RPBE at r2SCAN's lattice run on AlAs, O(As), charge state -1, Cs symmetry finished: mean distance from O to 2 Al neighbours (for the defect's O, 64-site cell, one k-point) = 1.858 Å